{"compound": "amorphous Si3N4 with 4.3 NH2 and 4.3 NH per nm²", "system": "reaction [C5H7O2]* + Hf(MeCp)2Me(OMe) → Me* + [C5H7O2]Hf(MeCp)2(OMe) (Hf(MeCp)2Me(OMe) = methoxo(methyl)bis(methylcyclopentadienyl)hafnium) at a full inhibitor layer of acetylacetone (enol) (bound by Hacac + NH2* → C5H7O2* + NH3; 3.4 per nm²), 1.16 nm² cell, gas at 10 Pa", "method": "transition-state theory on r²SCAN+rVV10", "remark": "not checked against measurements; from a constrained structure, not a true saddle; its edge-sharing tetrahedra may be unusually reactive; one patch of a glass that a learned potential made; the slab has a lower form; with estimated vibrations", "Arrhenius activation energy E_a with the adsorbed state as initial state, T = 250 °C [eV]": 5.93, "base-10 logarithm of the Arrhenius A factor for reaction from the adsorbed precursor state in s⁻¹ at 250 °C": 9.8, "lg(k/s⁻¹) for the reaction starting from the adsorbed state, 250 °C": -47.3, "log10 of the probability of reaction per gas-surface collision at 250 °C": -59.4}
{"compound": "a-SiO2 slab with 4.1 surface OH per nm²", "system": "reaction O-H* + MoF6 → O-MoF5* + HF at a full inhibitor layer of bis(dimethylamino)dimethylsilane (bound by SiMe2(NMe2)2 + H* → SiC4H12N* + C2H7N; 2.1 per nm²), 1.45 nm² supercell, gas pressure 10 Pa", "method": "transition-state theory on HSE06-D3(BJ)//r²SCAN+rVV10", "remark": "not checked against measurements; its electronic state is in doubt; one patch of a glass that a learned potential made; the slab has a lower form; with estimated vibrations", "Arrhenius activation energy E_a with the adsorbed state as initial state, T = 400 °C [eV]": 1.46, "lg(k/s⁻¹) for the reaction starting from the adsorbed state, 400 °C": 0.0, "base-10 logarithm of the reverse rate coefficient in s⁻¹ at 400 °C": 9.8, "log10 of the probability of reaction per gas-surface collision at 400 °C": -12.6}
{"compound": "bare ruthenium(0001)", "system": "reaction MoCp2H2 → C10H11Mo* + H* (by C-H scission; MoCp2H2 = bis(cyclopentadienyl)dihydridomolybdenum), 1.01 nm² supercell, gas pressure 10 Pa", "method": "transition-state theory on r²SCAN+rVV10", "remark": "this method missed its lab check on sticking probabilities; crowded by its periodic images; the adsorbed molecule has a nearly broken bond", "Arrhenius activation energy E_a with the adsorbed state as initial state, T = 250 °C [eV]": 0.76, "base-10 logarithm of the Arrhenius A factor for reaction from the adsorbed precursor state in s⁻¹ at 250 °C": 13.1, "lg(k/s⁻¹) for the reaction starting from the adsorbed state, 250 °C": 5.8}